Simulation summary

| formula | space group | system | theory | result |
|---|---|---|---|---|
| Ba2CaP2 | P2_1/c | - | r2SCAN+rVV10 | magnetic moment 0.00 μ_B/atom |
| Zr3Tc2Tl | P-3m1 | (10-10) surface | r2SCAN meta-GGA | surface formation energy 1.84 J m-2 |
| triclinic Mg2V2O7 | - | - | derived from HSE06, and from the study of self-trapping (r2SCAN, with the carrier's self-interaction removed), with any spin-orbit correction | computed band gap (including any spin-orbit correction) minus the self-trapped electron level depth 2.56 eV |
| Sr6NbO8 | Fm-3m | - | r2SCAN meta-GGA | rigidity modulus 57 GPa; elastic modulus 142 GPa |
| (11-22) Pd5AgSn3 surface | P6_3/mcm | - | RPBE | work function 4.33 eV |
| Cu3Au-type TiZn3 | - | hydrogen interstitial | r2SCAN meta-GGA | net spin moment change of the simulation cell after inserting one hydrogen atom 0.00 Bohr magnetons |
| Co21Ge2B6 | Fm-3m | - | r2SCAN meta-GGA | rigidity modulus 89 GPa; elastic modulus 236 GPa |
| TiCo2Be | Fm-3m | - | r2SCAN meta-GGA | rigidity modulus 126 GPa; elastic modulus 315 GPa |
| ZrPt2Cu | Pmmn | - | r2SCAN meta-GGA | computed electronic band gap 0.00 eV |
| (111) VAs surface | P6_3/mmc | - | r2SCAN+rVV10 | work function 4.82 eV |
| Zn6GeSi2Se12 | I-42m | - | HSE06 hybrid DFT | computed band gap in the presence of spin-orbit coupling 2.73 eV |
| (010) ZrMoMn surface | Cmcm | - | r2SCAN meta-GGA | work function 3.84 eV |
| (112) CaScBi surface | I4/mmm | - | r2SCAN+rVV10 | surface formation energy 0.90 J m-2 |
| Hf2CuGa3 | Cm | - | r2SCAN+rVV10 | B_0 139 GPa |
| Mg8Al8PO8N7 | P1 | - | HSE06 hybrid DFT | magnetic moment 0.00 μ_B/atom |
| Ca4GdO(BO3)3 | Cm | - | HSE06 hybrid DFT | maximum local moment m_max 6.85 Bohr magnetons; spontaneous magnetization 0.00 T; lowest energy among non-FM spin configurations, referenced to FM -1 meV per magnetic atom |